DFT results

When Ca1 O3 Pt1 (Cmcm) is calculated with DFT (r2SCAN), the vibrational Helmholtz energy A_vib at 50 K is 69 meV/atom, the vibrational Helmholtz energy A_vib at 100 K is 68 meV/atom, the vibrational Helmholtz energy A_vib at 200 K is 60 meV/atom, the vibrational Helmholtz energy A_vib at 298 K is 45 meV/atom, the vibrational Helmholtz energy A_vib at 600 K is -35 meV/atom and the vibrational Helmholtz energy A_vib at 1000 K is -197 meV/atom.